DFT results

SrHfO3 (perovskite, 8 f.u. cell, 1 Mg in place of Sr), stress-free, space group Pm / r2SCAN+rVV10 (remark: not checked against measurements) / effective coordination number of Mg 4 / maximum displacement of magnesium atoms from their ideal sites 0.81 Å / average distance from Hf to its bonded neighbors 2.079 Å / minimum Hf bond distance d_min 2.032 Å / effective coordination number of Hf 6 / maximum displacement of hafnium atoms from their ideal sites 0.10 Å
rutile TiO2, (001) film strained 25% of the way to the lattice of MoO2, space group I212121, the ideal rutile cell's axes a ≤ b, single domain at 0 K and fixed strain / PBEsol (remark: the same calculation in r2SCAN+rVV10 missed its lab check; its symmetry isn't settled; undoped rutile TiO2 comes out much too soft) / large-signal ε_r (E ⊥ film plane, ±1 MV/cm) 498 / P_ind normal to the film (E = 1 MV/cm) 43.98 μC/cm² / dielectric energy storage density under a field of 1 MV/cm perpendicular to the film 17.21 J/cm³
methylated amorphous SiO2 with 2.8 Si-CH3/nm² and 1.4 OH/nm² (model of SiOCH), reaction [C4H12NSi]* + Ru(cymene)(chd) → [C4H12NSi]Ru(cymene)* + chd (Ru(cymene)(chd) = (1,3-cyclohexadiene)(p-cymene)ruthenium) at a full inhibitor layer of bis(dimethylamino)dimethylsilane (bound by SiMe2(NMe2)2 + H* → SiC4H12N* + C2H7N; 0.7 per nm²), A = 1.45 nm² per cell / optB88-vdW//r2SCAN+rVV10 (remark: not checked against measurements; one patch of a glass that a learned potential made; the slab may have a lower form) / energy of the separated products relative to the separated reactants 1.93 eV
GeCl2(OH)–OGeH3 + H2O (aqueous Ge–O cleavage, GeO2 cluster model), 3 additional explicit water molecules, pure water, associative mechanism / ωB97M-V/SMD//B3LYP-D4 (remark: this method missed its lab check) / ΔG(isolated reactants → Ge–O cleavage TS4) at 25 °C 29.4 kJ mol⁻¹ / relative free energy of the product complex (PC) at 25 °C, with the sum of the isolated reactants set to zero 17.9 kJ mol⁻¹
O-deficient, N-doped tetragonal HfO2 (P42/nmc) with 9.38% N on anion sites and 4.69% compensating vacancies on O sites, no external stress, supercell composition Hf32O55N6 / r2SCAN (remark: not checked against measurements; the tetragonal cell has distorted in this method) / calculated band gap E_g (counting any defect levels) 3.93 eV
amorphous indium gallium zinc oxide with an atomic ratio of In:Ga:Zn = 5:1:6, O atom (of a hydroxyl; neighbours Zn at 1.96 Å (which has 4 O), Zn at 2.03 Å (5 O), In at 2.25 Å (5 O); H at 1.040 Å; 1.04 Å from the defect) at an O vacancy holding two H (charge +2; as one H on metal and a hydroxyl; the missing O was bonded to 1 In and 3 Zn; nearest metals Zn at 1.8 Å, In at 2.0 Å, Zn at 2.4 Å, Zn at 2.4 Å and In at 3.6 Å) / r2SCAN (remark: such values missed their lab check; a learned potential made the glass; includes a lasting rearrangement of the glass) / ¹⁷O C_Q -2.70 MHz / EFG asymmetry parameter η 0.82
wurtzite AlN with Sr on 8.33% of the cation sites and Ti on 8.33% of the cation sites, stress-free, one quasi-random Al40Sr4Ti4N48 cell, single domain / HSE06 (remark: the same calculation in r2SCAN+rVV10 missed its lab check) / piezoelectric coefficient d33 7.0 pm/V / piezoelectric coefficient d31 -2.8 pm/V / piezoelectric coefficient d15 -3.5 pm/V / effective piezoelectric coefficient d33,f of a clamped film along c 4.95 pm/V
neighbouring Se vacancies within a single Se atomic plane of free-standing monolayer 1T-SnSe2 / rev-vdW-DF2 (remark: depends on the cell's size; a carrier spreads over the cell; not checked against measurements) / complex binding energy (neutral defects, positive means attraction) 0.50 eV
H-terminated Si(100)-(2×1), one H per surface dimer atom, reaction Si-H* + Ru(EtCp)(dmpd) → Si-Ru(dmpd)* + EtCpH (with further changes of bonds; Ru(EtCp)(dmpd) = (2,4-dimethylpentadienyl)(ethylcyclopentadienyl)ruthenium), A = 1.18 nm² per cell / r2SCAN+rVV10 (remark: other bonds change too) / length of the new Ru-Si bond in the product 2.36 Å
LuRu (Pm-3m), r2SCAN-relaxed structure / LAK / ballistic-limit conductance per cross-sectional area, current crossing the (001) plane 0.942 ×10¹⁵ S/m² / ballistic-limit conductance per cross-sectional area, current crossing the (110) plane 1.05 ×10¹⁵ S/m² / ballistic-limit conductance per cross-sectional area, current crossing the (111) plane 1.07 ×10¹⁵ S/m²
amorphous indium gallium zinc oxide with an atomic ratio of In:Ga:Zn = 2:1:1, In atom (neighbours O at 2.03, 2.05, 2.07, 2.19 and 2.52 Å; nearest metal Ga at 3.07 Å; 3.07 Å from the defect) at interstitial H (charge +1; as a hydroxyl; nearest metals Zn at 2.5 Å, In at 2.5 Å, In at 2.6 Å, Ga at 2.7 Å and In at 3.1 Å) / r2SCAN (remark: such values missed their lab check, which had only other elements; a learned potential made the glass) / quadrupole coupling constant C_Q of ¹¹⁵In 366 MHz / EFG asymmetry parameter η 0.59
gaseous RuF2Cl, name: chlorodifluororuthenium / ωB97M-V//ωB97X-D3(BJ) (remark: not checked against measurements) / IE_v 10.58 eV / EA_vert 2.79 eV / electron affinity (adiabatic) 3.19 eV / vertical photodetachment energy of the anion 4.19 eV
elementary step Al(CH3CH(CH2)CH3)2* + RhCl3* → Al(CH3CH(CH2)CH3)2Cl* + RhCl2* on RhAl(110) with mixed Al/Rh termination / RPBE//rev-vdW-DF2 (remark: this method puts whole depositions too far uphill; an adsorbate has partly split) / reaction energy at infinite separation of the adsorbed species -0.90 eV
cubic BN, point defect Ni_B / r2SCAN / no. of unpaired e⁻ (charge +2) 1 / no. of unpaired e⁻ (charge +1) 2 / no. of unpaired e⁻ (charge 0) 3 / no. of unpaired e⁻ (charge -1) 2 / no. of unpaired e⁻ (charge -2) 1 / local magnetic moment on the Ni atom in charge state +2, within its PAW sphere 0.66 μ_B
clean Ru(0001), ordered monolayer of the phosphonic acid C11H25O3P (R-PO(OH)2 → RPO3H* + ½ H2, R = undecyl), 2-molecule cell, 4.54 molecules/nm² / rev-vdW-DF2 (remark: this kind of calculation missed its lab check; such changes were mostly too negative) / work function change upon coating -2.62 eV
one copper atom incorporated on the cobalt sublattice of CoSi2 at 3.8 Å below the Co/Si-terminated (110) face / BEEF-vdW on rescaled rev-vdW-DF2 geometries (remark: the same calculation in rev-vdW-DF2 missed its lab check on pure metals) / energy to replace one cobalt atom with copper, using solid copper and ferromagnetic solid cobalt as reservoirs 1.46 eV
Cl atom elimination from SiHCl3 upon gas-phase electron capture to leave the SiHCl2⁻ anion / B2GP-PLYP-D3(BJ)//ωB97X-D3(BJ) (remark: not checked against measurements) / thermodynamic energy threshold E_thr at 0 K 2.40 eV
wurtzite BeO (P63mc), H_i–V_Be pair, most stable geometry for each charge state / DD-r2SCAN (remark: not checked against measurements) / E(0/-) - E_VBM 2.76 eV / pressure derivative of the (0/-1) level position above the valence-band maximum 1 meV/GPa / pressure coefficient of the (0/-1) transition level relative to the conduction band, as depth below the CBM 50 meV/GPa
aqueous Si–O hydrolysis (cluster: SiF3-OSiH3, model for: SiO2, reagent: H2O, assisting species: HF), with 3 extra explicit water molecules and 1 M etchant, via an associative route / ωB97M-V/SMD//B3LYP-D4 (remark: this method missed its lab check) / ΔG‡ at 25 °C (maximum rise in G from the reactants or any prior on- or off-path minimum) 51.2 kJ mol⁻¹ / lg(k/s⁻¹) per bond from Eyring theory at 25 °C and c(etchant) = 1 mol/L 3.8 / common logarithm of the per-bond second-order rate constant k_2 in L mol⁻¹ s⁻¹ (Eyring theory, 25 °C, infinite dilution) 5.2
the gas-phase dissociation RuOF → RuF + O / r2SCAN-D4//ωB97X-D3(BJ) (remark: not checked against measurements; a ground state's spin is unsure) / bond dissociation energy (BDE) at 0 K 5.36 eV
clean Ir(111), C atom (in CO; bonded to O, and to Ir of the surface; one of 2 alike) of reacted CoCp(CO)2 (split into C5H5Co (on Ir) and 2 × CO (on Ir)), adsorbed at a surface density of 0.98 × 10¹⁴ per cm² / PBEsol ΔSCF on r2SCAN+rVV10 geometries (remark: its lab check passed, but had no case like this; other products may be lower) / E_B(C 1s) (E_F = 0, calibrated to one experimental line) 286.20 eV
the reaction SiH2F* → SiH2* + F* on Si-terminated C49-TiSi2(021) (axes a < c < b) / RPBE//rev-vdW-DF2 (remark: not checked against measurements) / reaction energy at infinite separation of the adsorbed species 0.22 eV
gas-phase dissociative ionization e⁻ + GaMe2(OMe) → GaMe2⁺ + OCH3 + 2 e⁻ / B2GP-PLYP-D3(BJ)//ωB97X-D3(BJ) (remark: not checked against measurements) / thermodynamic energy threshold E_thr at 0 K 10.00 eV
F + Ne system (two neutral atoms in free space), lowest electronic state found, unrestricted calculation / scalar-relativistic r2SCAN / net unpaired electron count at an internuclear distance of 0.3 Å 5 / net unpaired electron count at an internuclear distance of 0.35 Å 5 / net unpaired electron count at an internuclear distance of 0.4 Å 3 / net unpaired electron count at an internuclear distance of 0.45 Å 1 / net unpaired electron count at an internuclear distance of 0.5 Å 1 / net unpaired electron count at an internuclear distance of 0.6 Å 1
unsupported 5-cation-layer Hf0.5Zr0.5O2 (111) slab cleaved from the monoclinic P21/c phase, alternating Hf/Zr planes, under +3% in-plane biaxial strain, no adsorbates / r2SCAN+rVV10 (remark: the same calculation in HSE06 missed its lab check; the k-mesh can miss a band edge) / ionization energy (IE) from the bulk VBM to the mean vacuum level of the two faces 7.07 eV
reaction of H2O2 with GeH(GeH3)2(SiH3) in water to give H2O and GeH(GeH3)2(OSiH3), pure water as a continuum only, non-dissociated solutes at 1 mol/L / ωB97M-V/SMD//B3LYP-D4 (remark: checked against only a few measurements) / change in Gibbs energy on reaction at 25 °C -414.8 kJ mol⁻¹ / Δ_rE (electronic) -428.8 kJ mol⁻¹
HfO2 (Pca21), As on O's site, on the 4a site with 3 Hf + 1 O neighbours at a mean 2.21 Å, with the pure elements as reservoirs / r2SCAN with HSE06 band edges (remark: not checked against measurements) / formation energy for E_F in the middle of the band gap 9.46 eV / most stable charge state with the Fermi level at midgap 1 e
reaction of adsorbed Si3H8 with adsorbed Br to form adsorbed SiH3SiH2SiH2 and adsorbed HBr on the Si-terminated (110) facet of Mo3Si / harmonic transition-state theory on optB88-vdW//rev-vdW-DF2 (remark: the same calculation in rev-vdW-DF2 missed its lab check on barriers; an adsorbate has partly split) / log10(k_rev/s⁻¹) at 300 °C, per site at unit coverages 10.8
single Ta atom on freestanding monolayer 1H-MoSe2 with one Mo and its six coordinating Se atoms removed / rev-vdW-DF2 on r2SCAN+rVV10 geometries (remark: the same calculation in r2SCAN+rVV10 missed its lab check; includes a lasting relaxation of the sheet; the empty opening is metastable) / −ΔE_ads at the most stable site, relative to the free atom 9.77 eV / transition-state energy for penetration relative to the free atom -8.98 eV / energy change from an adatom on the pristine sheet to the most stable site -7.43 eV / energy relative to an adatom on the pristine sheet at the transition state for passing through -6.64 eV
H solute at the Ir(111)∥BLG coincidence-lattice interface, one solute atom per 0.83 nm², matched at 13:16 surface cells, rotated by 13.9°, graphene strained by -0.5% and -0.5% / r2SCAN+rVV10 (remark: not checked against measurements; an idealized interface, with no sites tried inside the graphene) / surface segregation energy of an interstitial solute from bulk Ir onto the Ir fracture surface (< 0 when bound) -1.65 eV
Si (Fd-3m) doped with 1.56 at.% substitutional In (7.7×10²⁰ cm⁻³), non-SOC calculation, ordered array of neutral impurities, host at its undoped r2SCAN lattice constants / LAK on r2SCAN geometries (remark: the same calculation in HSE06 missed its lab check) / calculated shift in band-gap energy when the undoped host is given as many holes, balanced by a uniform negative background charge 0.016 eV / optical effective mass for the same hole doping modelled by a uniform neutralising background instead of dopants 0.382 m_0 / unscreened plasma energy of the undoped host at the same hole concentration with a jellium background 1.67 eV
the aqueous oxidation of the Si-C bond of Si(OSiH3)3-CH3 (a cluster model of a low-k organosilicate) by H2SO5, 3 further explicit waters, etchant at 1 mol/L, its parts already together, multistep oxidation / ωB97M-V/SMD//B3LYP-D4 (remark: this method missed its lab check; probably too high, as this functional overestimates saddles with a long O-O bond) / ΔG‡ component at 25 °C from the electronic energy in vacuum 26.1 kJ mol⁻¹ / continuum solvation component of the Gibbs free energy barrier at 25 °C 82.1 kJ mol⁻¹ / ZPE part of the Gibbs barrier (25 °C) 2.4 kJ mol⁻¹ / thermal correction to ΔH‡ at 25 °C (ZPE not included) -3.1 kJ mol⁻¹ / entropic contribution (−TΔS‡) to the Gibbs free energy of activation at 25 °C 65.8 kJ mol⁻¹